First-principles data

- La4RuAu in C2/c, (100) surface, 8.3 Å film: HSE06 (remark: doubtful: it includes the strain energy of another functional's geometry) surface energy γ 0.81 J/m²
- trigonal SrCa2N2 (11-20) in P-3m1, #164, 7.9 Å film: r2SCAN surface energy γ 1.06 J/m²